Task: estimate the SCAN result for a sheet of CrCl3 (on the lattice of CrBr3).
Answer: maximum local spin moment 2.924 μB

Task: estimate the mBJ result for CdZnW2O8 in P2 (remark: doubtful).
Answer: mh* (harmonic average over directions) 1.281 m₀

Q: What does PBE+D3(BJ) give for a two-dimensional crystal of Sb₂OTe₂ (+1.5% in-plane biaxial strain)?
A: The E_vac − E_VBM is 4.71 eV.

Task: estimate the r2SCAN result for NbWSe4 in P-6m2.
Answer: average DOS within approximately ±0.2 eV of the Fermi level 0.465 states/eV per atom

Q: What does PBEsol give for Sn2Si4CGe5 in P3m1?
A: The average DOS within approximately ±0.4 eV of the Fermi level is 0.158 states/eV per atom.

Task: estimate the r2SCAN+D3(BJ) result for InGaSe₂ in P6̄m2, #187.
Answer: mh* (harmonic average over directions) 0.303 m₀

Task: estimate the MACE-MPA-0 (machine-learned potential) result for Pb₂BiNbO₆ in P4/mmm, #123 (remark: without LO-TO splitting).
Answer: highest phonon wavenumber at q = 0 (without LO–TO splitting) 690 cm-1

Q: What does PBE give for calcite-type GaBO₃ (remark: doubtful)?
A: The mh* (harmonic average over directions) is 1.401 m₀.

Q: What does PET-MAD-S 1.6 (machine-learned potential) give for MgZn₄S₅ in I4̄m2, #119 (remark: without LO-TO splitting)?
A: The highest phonon wavenumber at q = 0 (without LO–TO splitting) is 404 cm-1.

Task: estimate the HSE06@PBE result for rhombohedral perovskite RbGeI₃.
Answer: calculated bandgap energy 1.25 eV

Task: estimate the PBE+U result for Ni₂S₃O₉ in P6₃/m, #176.
Answer: magnetic moment 0.00 μB/atom

Q: What does PBE+D4 give for In₂SeS in P6̄m2, #187?
A: The formation energy from the elements is -0.56 eV atom⁻¹.

Q: What does PBEsol give for a two-dimensional crystal of ZrSeTe (remark: doubtful)?
A: The EA is 5.21 eV.

Q: What does r2SCAN give for LiMn₅F₁₂ in Cmmm, #65?
A: The maximum local spin moment is 4.590 μB.

Q: What does SevenNet-l3i5 (machine-learned potential) give for FePtNi2 in Pmm2 (+0.75% uniaxial strain along [100])?
A: The volume is 12.5 Å³ per atom.

Task: estimate the PBEsol result for SnSi2 in I-4m2 (-0.8% biaxial strain in the (110) plane).
Answer: wavenumber of the lowest-lying optical phonon at the Brillouin zone centre (negative if imaginary) 60.31 cm-1

Q: What does r2SCAN give for MoFe₂Al in I4/mmm, #139 ((001) biaxial strain, ε∥ = -4.5%, ε⊥ = 0)?
A: The average DOS within approximately ±0.4 eV of the Fermi level is 0.524 states/eV per atom, the maximum local spin moment is 1.804 μB, the energy relative to the unstrained structure is 76.59 meV/atom and the mean biaxial stress (tension positive) is -23.30 GPa.

Q: What does PBEsol give for Hg₄ZnSe₅ in R3m, #160 ((0001) biaxial strain, ε = -1%)?
A: The volume is 27.3 Å³ per atom.

Task: estimate the PET-OMAD-S (machine-learned potential) result for Rb₄HgP₂ in R3̄m, #166.
Answer: single-crystal elastic constant C44 4.25 GPa, Poisson's ratio from the Hill-averaged bulk and shear moduli 0.311, polycrystalline P-wave velocity 2.580 km/s, transverse sound velocity vt of the polycrystalline aggregate 1.351 km/s and θD from elastic constants 132.9 K

Q: What does MACE-MPA-0 (machine-learned potential) give for NbWCr₂N₂ in P4/nmm, #129 ((100) biaxial strain, ε = +1.5%)?
A: The energy relative to the unstrained structure is 5.289 meV/atom and the mean biaxial stress (tension positive) is 4.840 GPa.

Q: What does CHGNet 0.3.0 (machine-learned potential) give for HfMoN2 in P-6m2 (+1.5% biaxial strain in the (11-20) plane, other dimensions held)?
A: The energy relative to the unstrained structure is 7.590 meV/atom and the mean biaxial stress (tension positive) is 7.625 GPa.

Task: estimate the PET-OMat-S (machine-learned potential) result for LaNi₃ in R3̄m, #166 (uniaxial ε_[11̄00] = +2%, ε⊥ = 0).
Answer: energy relative to the unstrained structure 3.050 meV/atom and axial stress under uniaxial loading (tensile positive) 3.125 GPa

Task: estimate the PBE result for SiGe₅N₈ in Pm, #6 (remark: doubtful).
Answer: mh* (harmonic average over directions) 8.630 m₀

Task: estimate the PBEsol result for a two-dimensional crystal of WSSe (-2.4% in-plane biaxial strain) (remark: doubtful).
Answer: E_vac − E_VBM 5.71 eV